First-principles data

compound, symmetry, case, functional, ⟨d(C–C)⟩ over 3 C neighbors of the defect C [Å]
4H-silicon carbide, P6₃mc, "Cl_C-C_Si associate, 4H, q = 0, Cs symmetry", RPBE at r2SCAN's lattice, 1.594